Simulation summary

Within r2SCAN, HfO2:Ti (Pca2₁, Ti on 3.12% of cation sites) (zero stress, single Hf31TiO64 SQS, single domain, axis 1 ∥ long axis, axis 3 ∥ P (fluorite reference)) (remark: not checked against measurements) is found to have an elastic stiffness C11 of 362 GPa, an elastic stiffness C22 of 410 GPa, an elastic stiffness C33 of 405 GPa, an elastic stiffness C23 of 128 GPa, an elastic stiffness C13 of 99 GPa and an elastic stiffness C12 of 134 GPa. The Zn–vacancy pair (Va_Si–Zn_Si) in Si-I (charge -2, spin 1, about C3v symmetry, nucleus: Si with 4 Si at 2.36 to 2.37 Å, 3.98 Å from the atom with the most spin, mean of 6 alike) was studied in PBEsol on HSE06 geometries (remark: rough, as it's sensitive to the k-mesh; the isotropic part lacks core polarization), where its ²⁹Si isotropic hf coupling (Axx + Ayy + Azz)/3 equals -7.86 MHz and its ²⁹Si anisotropic hyperfine parameter b (with A∥ = a + 2b) equals -1.50 MHz. the isolated neutral Sc–Bi diatomic system (lowest-lying state found, measured from the free-atom dissociation limit) was studied in scalar-relativistic LDA (remark: not checked against measurements; lacks spin-orbit coupling, which matters here), where its interatomic potential at 1.1 Å equals 132.1 eV, its interatomic potential at 1.2 Å equals 89.40 eV, its interatomic potential at 1.3 Å equals 60.61 eV, its interatomic potential at 1.4 Å equals 40.41 eV, its interatomic potential at 1.5 Å equals 26.78 eV and its interatomic potential at 1.6 Å equals 17.24 eV. Within HSE06, an O vacancy with added H near the interface of amorphous HfO2 on amorphous In3GaZn2O8 (0.5 Å into the amorphous In3GaZn2O8 from interface 1) (remark: one site in one model; a lower structure may be missing; the passivant doesn't stay bonded at the defect; not checked against measurements) is found to have a binding energy of H relative to a free H atom (positive if bound), charge state +2 before and after binding of 2.44 eV, a hydrogen binding energy (positive when bound, relative to the free atom) for EF at the top of the valence band of amorphous In3GaZn2O8 of 4.68 eV and an E_bind of H (isolated-atom reference, positive = stable against loss of the atom), EF at mid-gap of amorphous In3GaZn2O8 of 3.55 eV. W substituting for Ga (W_Ga) in beta-Ga2O3 (charge +2, spin 1/2, on the Ga site with 6 O at a mean 2.00 Å, about Cs symmetry, nucleus: O with 1 W at 1.91 Å and 2 Ga at 1.93 Å, 1.91 Å from the atom with the most spin) was studied in r²SCAN on HSE06 geometries, where its ¹⁷O NQCC equals 3.73 MHz and its atomic spin population (Voronoi partitioning) equals -0.006 electrons. CH2CHCH2* dissociation to CH2CHCH* + H* at the (0001) surface of ruthenium was studied in harmonic transition-state theory on rev-vdW-DF2 (remark: this method missed its lab check on barriers), where its log10 of the rate constant of the forward reaction in s⁻¹ at 200 °C equals 10.7, its log10 of the rate constant of the forward reaction in s⁻¹ at 300 °C equals 11.1, its log10 of the rate constant of the forward reaction in s⁻¹ at 400 °C equals 11.4 and its common logarithm of the rate constant of the back reaction in s⁻¹ per site, at 300 °C and unit coverages equals 7.6. Within r²SCAN+rVV10, 1L-NbOCl2 in the NbOI2-type phase (with +4% biaxial strain applied, after relaxing an initially polar structure) (remark: not checked against measurements) is found to have a valence band maximum relative to the vacuum above (at X) of -6.102 eV and an E_CBM at Y w.r.t. the vacuum above the top surface of -4.808 eV. Within LDA on r²SCAN+rVV10 geometries, a free-standing wurtzite (P6_3mc) ZnO(0001) slab with 3 cation layers (2×2 cell, with 1 × (O²⁻ added on the positive face and O²⁻ taken off on the negative face) per 36 Å² cell) (remark: not checked against measurements) is found to have a surface energy per unit area (mean of both faces) of 1.63 J m-2, an energy above the bulk wurtzite phase (P63mc) of 613.4 meV per cation and a ΔE_vac (P+ surface minus P− surface) of -0.21 eV. the gas-phase reaction TiCpEt3 → TiCpEt2 + Et was studied in CCSD(T)//PBE0-D3(BJ), where its bond strength as the dissociation enthalpy at T = 298 K equals 222.9 kJ mol⁻¹. A C atom (bonded to 3 H and C; C-C 1.54 Å; one of 2 alike) of intact adsorbed AlEt3 on amorphous Al2O3 with 7.2 F per nm² (coverage 0.90 per nm²) was studied in PBEsol ΔSCF on r²SCAN+rVV10 geometries (remark: its lab check passed, but had no case like this; one small patch, and a learned potential made the glass; the surface is metastable, as it has a lower form; partly dissociated, with a bond stretched by over 18%; a bond of the surface opens), where its C 1s BE (vs. E_vac of the adsorbate-free surface, one-point calibration to experiment) equals 290.35 eV. Within HSE06+rVV10 on r²SCAN+rVV10 geometries, one Al atom on free-standing nanoporous graphene with a H-terminated one-ring pore (6 C atoms removed, 6 rim atoms each bonded to one H) (remark: not checked against measurements) is found to have an activation energy for penetration of the sheet from the site where it lands of 1.63 eV. A H–vacancy defect pair (H_i–Va_F) in cubic CaF2 (Fm-3m) (in the q = 0 charge state) was studied in r2SCAN (remark: such values missed their lab check, which had only other elements; the H fills the vacancy), where its initial-state Ca 2p BE shift vs. the perfect crystal (avg. of 4 atoms, 2.4 Å from defect center) equals -0.03 eV, its initial-state F 1s BE shift vs. the perfect crystal (avg. of 6 atoms, 2.7 Å from defect center) equals 0.03 eV and its initial-state F 1s BE shift vs. the perfect crystal (avg. of 5 atoms, 3.8 Å from defect center) equals 0.00 eV. Within HSE06 (relaxed in HSE06), interstitial F in amorphous In-Ga-Zn-O with an In:Ga:Zn atomic ratio of 2:1:3 (at a site where it rests at charge -1 as a fluoride ion, with F bonded to Zn at 2.06 Å, In at 2.19 Å, Zn at 2.44 Å, In at 2.54 Å, Fermi level at the conduction band minimum, against ½F2) (remark: a learned potential made the glass; not checked against measurements; one site in one model) is found to have an energy required to form the defect in charge state -1 of -2.93 eV. the isolated neutral Be–Te diatomic system (lowest-lying state found, measured from the free-atom dissociation limit) was studied in scalar-relativistic MP2 (remark: not checked against measurements), where its interatomic potential at 0.9 Å equals 67.11 eV, its interatomic potential at 1 Å equals 44.35 eV, its interatomic potential at 1.1 Å equals 29.66 eV, its interatomic potential at 1.2 Å equals 19.58 eV, its interatomic potential at 1.3 Å equals 12.38 eV and its interatomic potential at 1.4 Å equals 7.203 eV. Within CCSD(T)//ωB97X-D3(BJ), the dipolar dissociation (DD) channel e⁻ + TiCl(NH2) → Cl⁻ + [Ti(NH2)]⁺ + e⁻ (gas phase) (remark: not checked against measurements) is found to have a thermochemical reaction threshold ΔE(0 K) of 7.94 eV. Within rev-vdW-DF2, SiH2N(CH3)2* dissociation into N(CH3)2* and SiH2* on W(110) (remark: not checked against measurements) is found to have a reaction energy E_rxn, non-interacting separate adsorbates of -0.30 eV. A Ga atom (bonded to 4 O; 3.19 Å from the defect) at interstitial H (charge -1; as H on metal; nearest metals In at 1.8 Å, Ga at 2.2 Å, Ga at 2.7 Å, Zn at 3.1 Å and In at 3.1 Å) in amorphous In-Ga-Zn oxide (In:Ga:Zn = 1:2:1) was studied in LAK on r²SCAN geometries (remark: such values missed their lab check; a learned potential made the glass; usually not the lowest form at this charge), where its ⁷¹Ga quadrupole coupling constant (C_Q) equals -18.0 MHz. an unsaturated bond on a C atom bonded to three Si atoms, close to the interface of SiO2 on the polar faces of 4H-SiC, model 4 (0.8 Å into the 4H-SiC from interface 2, the C face, (000-1), of 4H-SiC against SiO2, total charge 0, reaction: C• + H2 → C-H + H) was studied in HISS (remark: one path at one site in one model; the same calculation in HSE06 missed its lab check), where its forward activation energy equals 0.50 eV, its barrier height for the reverse reaction equals 0.47 eV and its energy difference between final and initial states, E_f − Ei equals 0.02 eV. LaAlO3 (Imma) was studied in HSE06 on r²SCAN+rVV10 geometries (remark: its symmetry isn't settled), where its theoretical band gap equals 5.15 eV. Experimentally, LaAlO3 (amorphous) has a band gap of 5.6 eV. Within RPBE on rescaled r²SCAN geometries, the bound H–vacancy pair, with the vacancy on the Ni site, in orthorhombic Ni2Si (Pnma) (lowest-energy Ni site) (remark: not checked against measurements; includes the vacancy's move to another kind of site) is found to have a log10 of the vacancy concentration per host atom required to trap 50% of the H at 100 °C of -4.9, a log10 of the vacancy concentration per host atom required to trap 50% of the H at 400 °C of -3.0 and a log10 of the vacancy concentration per host atom required to trap 50% of the H at 800 °C of -2.1. Within r²SCAN+rVV10, zinc blende Al0.75Sc0.25N with O on 6.25% of the anion sites and compensating vacancies on 2.08% of the cation sites (σ = 0, single SQS configuration, Al35Sc12N45O3) is found to have an effective CN of Al of 4.0, a mean Al bond length of 1.898 angstrom, an effective CN of Sc of 4.0, a mean Sc bond length of 2.064 angstrom, an effective CN of N of 3.8 and a mean N bond length of 1.932 angstrom. Within transition-state theory on optB88-vdW//r²SCAN+rVV10, the reaction [C6H17N2Si]* + HfCl4 → Cl* + [C6H17N2Si]HfCl3* at a full inhibitor layer of bis(dimethylamino)dimethylsilane (bound by SiMe2(NMe2)2 → SiC6H17N2* + ½ H2; 0.7 per nm²) on Co(0001) (clean surface) (1.47 nm² supercell, gas pressure 10 Pa) (remark: not checked against measurements; from a constrained structure, not a true saddle; with estimated vibrations) is found to have a log10 of the rate constant from the adsorbed state in s⁻¹ at 250 °C of -3.5. Within PW6B95-D3(BJ)//ωB97X-D3(BJ), the gas-phase abstraction Rh(acac)3 + H → Rh(CH3C(O)CHC(CH2)O)(acac)2 + H2 (acac: acetylacetonate) (remark: the same calculation in ωB97M-V missed its lab check on transition metals' reaction enthalpies) is found to have a 298 K reaction enthalpy of -41.9 kJ mol⁻¹. Within transition-state theory on HSE06-D3(BJ)//r²SCAN+rVV10, the reaction O-H* + MoO2Cl2 → O-MoO2Cl* + HCl at a full inhibitor layer of 1,2,4-triazole (bound by triazole + OH* → C2H2N3* + H2O; 3.4 per nm²), less one molecule per cell, on a-SiO2 with a surface OH coverage of 4.1 per nm² (1.45 nm² supercell, gas pressure 10 Pa) (remark: not checked against measurements; one patch of a glass that a learned potential made; the slab has a lower form; with estimated vibrations) is found to have an Arrhenius activation energy of the reaction from the adsorbed state at 400 °C of 0.92 eV, a log10 of the rate constant from the adsorbed state in s⁻¹ at 400 °C of 6.4 and a log10 of the probability of reaction per gas-surface collision at 400 °C of -3.1. Within r²SCAN+rVV10//rev-vdW-DF2, the reaction Ti(N(CH3)2)4* + H* → Ti(N(CH3)2)3* + HN(CH3)2* on Si-terminated TiSi(210) (axes b < c < a) (remark: this method puts whole depositions too far uphill) is found to have a reaction energy E_rxn, non-interacting separate adsorbates of -1.31 eV. PbTiO3 crystallized in a perovskite lattice ((001)-oriented film under -1% biaxial strain, space group P4mm) was studied in r²SCAN+rVV10 (remark: not checked against measurements; functionals give different space groups), where its effective coordination number (ECN) of titanium equals 5, its largest deviation of Ti from its ideal lattice site equals 0.27 angstrom and its largest deviation of O from its ideal lattice site equals 0.02 angstrom. Within r2SCAN, a Zn atom (bonded to 4 O; 3.71 Å from the defect) at an O vacancy holding one H (charge +1; as H on metal; the missing O was bonded to 4 Zn; nearest metals Zn at 2.1 Å, Zn at 2.3 Å, Zn at 2.4 Å, Zn at 2.6 Å and Zn at 3.3 Å) in amorphous In-Ga-Zn oxide (In:Ga:Zn = 1:1:4) (remark: such values missed their lab check; a learned potential made the glass; includes a lasting rearrangement of the glass) is found to have a ⁶⁷Zn quadrupole coupling constant (C_Q) of 16.2 MHz and an electric-field-gradient (EFG) asymmetry η of 0.82. Within r²SCAN on r²SCAN+rVV10 geometries, a C atom (in C5H7O2; bonded to O and 2 C; one of 2 alike) of reacted acetylacetone (enol) (split into C5H7O2 (on In) and H (on O)) on clean In2O3(111) (bixbyite, space group Ia-3) (at a coverage of 0.56/nm²) (remark: other products may be lower; less sure, as electrons probably drifted into a level that the hole pulls down) is found to have a Bader charge on core-ionised C, counting the hole's positive charge of -0.36 e and a core-hole-induced increase in the adsorbate's Bader electron count (overestimates CT) of 0.27. gaseous GeH2Br (name: bromogermyl radical) was studied in ωB97M-V without VV10//ωB97X-D3(BJ) (remark: not checked against measurements), where its isotropic static electronic polarizability equals 8.50 Å3. RuCl3* on Al-terminated RuAl(100) was studied in r²SCAN+rVV10//rev-vdW-DF2 (remark: the same calculation in rev-vdW-DF2 missed its lab check on binding energies; a bond is so stretched that an adsorbate may be little more than its pieces; some starts fell apart, so it may be short-lived), where its harmonic ΔG_ads at 200 °C, 10 Pa equals -4.15 eV, its harmonic ΔG_ads at 300 °C, 10 Pa equals -3.86 eV and its harmonic ΔG_ads at 400 °C, 10 Pa equals -3.58 eV. Within HSE06 (relaxed in HSE06), H interstitial in low-density amorphous InGaZnO4 (5.24 g/cm³) (mean over samples, EF = E_CBM, vs. ½H2) (remark: a learned potential made the glass; not checked against measurements) is found to have an E_form (q = +1, most stable site) of -0.91 eV and a ΔEf(q = -1) at the lowest-energy site, with q = -1 limited to the hydride of 0.29 eV. monoclinic (P21/c) ZrO2 with Lu on 3.12% of the cation sites and Nb on 3.12% of the cation sites (stress-free, one quasi-random Zr30LuNbO64 cell) was studied in r²SCAN+rVV10, where its ⟨Z*⟩ of Lu equals 3.89 e, its ⟨Z*⟩ of Zr equals 5.31 e, its ⟨Z*⟩ of Nb equals 6.24 e and its ⟨Z*⟩ of O equals -2.65 e.